DFT results

crystal & space group & method & result \\
\hline
Tl2AgCuF8 & P-1 & r2SCAN+U & maximum spin moment within an atomic sphere 0.76 Bohr magnetons \\
Fe3Zn4 & P6_3/m & r2SCAN meta-GGA & maximum spin moment within an atomic sphere 2.75 Bohr magnetons \\
Al4Sc5Ti & P4/mmm & r2SCAN meta-GGA & maximum spin moment within an atomic sphere 1.24 Bohr magnetons \\
PuIn3 & Pm-3m & r2SCAN meta-GGA & maximum spin moment within an atomic sphere 5.30 Bohr magnetons \\
BiMnS2Cl & Pnma & r2SCAN meta-GGA & maximum spin moment within an atomic sphere 4.34 Bohr magnetons; altermagnetic stabilisation energy, min E_other − min EAM -4.1 meV per magnetic atom \\
F5Fe3O & Cmmm & r2SCAN+U & maximum spin moment within an atomic sphere 3.86 Bohr magnetons \\
HfMoO6Sr2 & P2_1/c & r2SCAN+U & maximum spin moment within an atomic sphere 1.10 Bohr magnetons; altermagnetic stabilisation energy, min E_other − min EAM -20 meV per magnetic atom \\
O6Ru2Yb & P-31m & r2SCAN meta-GGA & maximum spin moment within an atomic sphere 1.34 Bohr magnetons \\
Mg2TaWO6 & R3 & r2SCAN+U & maximum spin moment within an atomic sphere 1.47 Bohr magnetons \\
K2PbNpSe4 & P2/m & r2SCAN+rVV10 & maximum spin moment within an atomic sphere 3.08 Bohr magnetons \\
Ru2Sb3Te & Pm & r2SCAN meta-GGA & maximum spin moment within an atomic sphere 0.46 Bohr magnetons \\
CrPd9V2 & P4/mmm & r2SCAN meta-GGA & maximum spin moment within an atomic sphere 3.50 Bohr magnetons \\
LiS2Yb & R-3m & r2SCAN meta-GGA & maximum spin moment within an atomic sphere 0.76 Bohr magnetons \\
Ba6Ru3O12Cl2 & P-3m1 & r2SCAN meta-GGA & maximum spin moment within an atomic sphere 1.37 Bohr magnetons \\
Mg5MnRh6 & Cmmm & r2SCAN meta-GGA & maximum spin moment within an atomic sphere 3.70 Bohr magnetons \\
Zr2Co5GaB2 & P4/mbm & r2SCAN meta-GGA & maximum spin moment within an atomic sphere 0.71 Bohr magnetons; altermagnetic stabilisation energy, min E_other − min EAM -19 meV per magnetic atom \\